{"compound": "c-elemental silicon", "system": "I at a substitutional site", "method": "r²SCAN with HSE06 band edges", "zero-phonon energy for electron capture at a centre of charge +2 [eV]": 0.74, "E_rel (e⁻ capture at q = +2) [eV]": 0.03, "emission linewidth at 300 K for electron capture by the +2 charge state [eV]": 0.10}
{"compound": "amorphous InGaZnO4 (cooled at 270 K/ps)", "system": "O atom (bonded to 2 Ga and 1 Zn; 2.82 Å from the defect) at interstitial H (charge -1; as H on metal; nearest metals Ga at 1.7 Å, In at 2.0 Å, In at 2.7 Å, Ga at 3.1 Å and Ga at 3.1 Å)", "method": "LAK on r²SCAN geometries", "remark": "such values missed their lab check; a learned potential made the glass; usually not the lowest form at this charge; the sign means little, as η is near 1", "NQCC C_Q for ¹⁷O [MHz]": -3.99}
{"compound": "baddeleyite-type hafnium dioxide", "system": "interstitial B atom, charge +1, C1 symmetry, local vibrational mode: the 2nd highest of 2, an asymmetric O-B-O stretch", "method": "r2SCAN meta-GGA", "remark": "its lab check passed, but had no case like this", "harmonic vibrational frequency shift on substituting ¹⁰B for the defect's ¹¹B [cm^-1]": 33.5, "change in harmonic vibrational frequency on ¹⁸O labelling of one ¹⁶O lying 1.43 Å from the B of the defect [cm^-1]": -11.5}
{"compound": "rutile TiO2", "space_group": "P42/mnm", "system": "interstitial Mo", "method": "r2SCAN meta-GGA", "remark": "this charge state isn't settled", "r_min(Mo–O), charge state q = +6 [Å]": 1.77, "r_min(Mo–O), charge state q = +2 [Å]": 2.00, "r_min(Mo–O), charge state q = +1 [Å]": 2.04, "r_min(Mo–O), charge state q = 0 [Å]": 2.05}
{"compound": "Si(001)/SiO2/HfO2 structure with aluminum incorporated in the gate dielectric", "system": "O atom (bonded to 1 Si at 1.64 Å and 2 Hf at 2.07 to 2.31 Å; 1.4 Å into the amorphous HfO2 from the SiO2/HfO2 interface nearest the channel's upper face) in a stack", "method": "r²SCAN ΔSCF on HSE06 geometries", "remark": "atoms' shifts narrowly missed their lab check; one small model of the interface; includes this model's interface dipole", "O 1s core-level shift relative to the mean binding energy inside the amorphous SiO2 on the channel's top face [eV]": -0.21}
{"compound": "a single Au adatom on bare α-quartz SiO2(0001), closed by siloxane bridges", "method": "transition-state theory on r²SCAN+rVV10", "remark": "this method missed its lab check on barriers; the prefactor is assumed, and may be tenfold off; only a scale, as the barrier is under 3 kT", "per-path rate constant for hopping in the lowest-barrier direction at 25 °C [s⁻¹]": 4.9e+11, "per-path rate constant for hopping in the lowest-barrier direction at 100 °C [s⁻¹]": 1e+12, "per-path rate constant for hopping in the lowest-barrier direction at 250 °C [s⁻¹]": 2.6e+12, "per-path rate constant for hopping in the lowest-barrier direction at 400 °C [s⁻¹]": 4.6e+12}
{"compound": "the gas-phase dissociative electron attachment e⁻ + RuFCl3 → RuFCl2⁻ + Cl", "method": "CCSD(T)//ωB97X-D3(BJ)", "remark": "not checked against measurements; some of this molecule's thresholds have a large triples correction; a ground state's spin is unsure", "thermochemical onset at 0 K [eV]": -1.34}
{"compound": "C/Ru(10-10) penetration TS", "system": "C at 1.4 at./nm², between its strongest binding sites on the surface and within 2.15 Å below it", "method": "rev-vdW-DF2", "C vibrational frequency (lower of two transverse modes, frozen lattice) [cm^-1]": 517, "upper transverse-mode frequency of carbon in the rigid-lattice approximation [cm^-1]": 646}